Q: What does PBEsol give for CsLi2ScBr6 in R-3?
A: The G_VRH is 7.03 GPa, the E_VRH is 18.00 GPa, the C11 is 30.10 GPa, the C12 is 9.27 GPa and the C13 is 6.01 GPa.

Q: What does HSE06 give for Cs2AuBr in Cmcm?
A: The cell volume per atom is 46.7 A^3/atom.